Compound	Symmetry	System	Functional	Remark	Result
α-quartz SiO2	P3221	Al substitutional on Si paired with a C substitutional on Si, charge +1, spin 1, about C1 symmetry, nucleus: Si with 4 O at 1.59 to 1.68 Å, 4.41 Å from the atom with the most spin	PBEsol on HSE06 geometries	the isotropic part lacks core polarization	isotropic ²⁹Si hyperfine coupling a 9.31 MHz; axial ²⁹Si hyperfine coupling b (A∥ = a + 2b) 0.17 MHz
asymmetric 65° GB with boundary planes (-1 1 -8) and (7 1 2) in MoSi2 with the C11b structure	-	-	r²SCAN + Landauer transport	this method missed its lab check on pure metals' clean boundaries; a form of nearly equal energy has another resistance; sensitive to the cell, as the crystal has few channels	specific resistance 40.9 fΩ m²; mean electron reflection probability (incident from the (-1 1 -8) grain) 84.8 %; mean electron reflection probability (incident from the (7 1 2) grain) 82.1 %; Landauer conductance per area 0.02037 ×10¹⁵ S/m²
Rh(acac)(CO)2 adsorbed on Rh(111) precovered with 10.2 Si per nm²	-	1.57 nm² cell, acac: acetylacetonate	r²SCAN+rVV10//rev-vdW-DF2	the same calculation in rev-vdW-DF2 missed its lab check on clean surfaces; the slab's lower magnetic state isn't used; it binds differently on the clean surface	change in adsorption energy from the clean surface (positive if weaker) 0.26 eV
oxygen interstitial (O_i) in amorphous In-Ga oxide with In:Ga = 3:1	-	charge state -1, O–Ga bond length 1.83 Å, O–In bond lengths 2.11 and 2.26 Å	DFT-r2SCAN	a learned potential made the glass; a lower form of another sort isn't counted	Bader charge of that O -1.04 e
GeSi3	P-4m2	Fe on Si's site, an ordered alloy, on the 2g site with 2 Si + 2 Ge neighbours at a mean 2.38 Å	DFT-r2SCAN	may be far off, from a poor partition	Bader charge of the Fe atom (defect charge 0) 0.32 e
Ge	-	H in an interstitial position paired with H in an interstitial position, at the measured lattice, charge 0, Cs symmetry, atom: the other of the defect's two H, with 1 H as neighbours	DFT-r2SCAN	the cell may be too small	single-atom (Einstein) wavenumber (stiffest axis, with all other atoms held) 2902 cm-1; single-atom (Einstein) wavenumber (middle axis, with all other atoms held) 566 cm-1; single-atom (Einstein) wavenumber (softest axis, with all other atoms held) 444 cm-1
non-crystalline SiOCN with 11 atom % H (represented by Si40O40N18C10H14)	-	reaction Si-N + NH3 → Si-NH2 + H-N of one molecule with one Si-N bond, at one 1.77 Å bond picked as typical, with the attacked Si bonded to 1 O and 3 N, and the leaving N to 3 Si at angles of 119° and 122° to the bond, at the transition state	r²SCAN+rVV10	the glass is a bond-switching model; the highest of 2 saddles	imaginary wavenumber with the rest of the glass held still 339 cm-1; distance from the attacked Si to the leaving N 2.07 Å; distance from the attacked Si to the molecule's N 1.91 Å; distance from the molecule's N to the transferred H 1.46 Å; distance from the leaving N to the transferred H 1.15 Å
single gas-phase pair of neutral Ne and Os atoms	-	lowest state found, referenced to the free atoms	scalar-relativistic Hartree-Fock	not checked against measurements	interaction energy (0.25 Å apart) 7267.9 eV; interaction energy (0.3 Å apart) 4653.4 eV; interaction energy (0.35 Å apart) 3098.4 eV; interaction energy (0.4 Å apart) 2149.8 eV; interaction energy (0.45 Å apart) 1537.4 eV; interaction energy (0.5 Å apart) 1118.6 eV
β-Si3N4	-	vanadium substitutional on Si, N↑ − N↓ equivalent to 2 μB at q = -1 and 3 μB at q = -2	DFT-r2SCAN	-	mass-weighted displacement ΔQ between the charge states (-1/-2) 1.06 amu^½ Å; largest displacement of an atom between the charge states (-1/-2) 0.11 Å
the gas-phase dissociation WHCl2 → WCl2 + H	-	-	r²SCAN-D4//ωB97X-D3(BJ)	not checked against measurements; a ground state's spin is unsure	bond dissociation energy at 0 K 2.95 eV
CH3CH(O)CH2NC adsorbed on δ-Ni2Si(100) (b < a < c setting) with Ni termination	-	-	RPBE//rev-vdW-DF2	the same calculation in rev-vdW-DF2 missed its lab check	formation energy (against CH4(g), NH3(g), H2O(g) and H2(g)) 5.77 eV
gas-phase dissociative ionization e⁻ + PtHMe3 → PtMe3⁺ + H + 2 e⁻	-	-	CCSD(T)//ωB97X-D3(BJ)	not checked against measurements	thermochemical threshold energy at 0 K 8.89 eV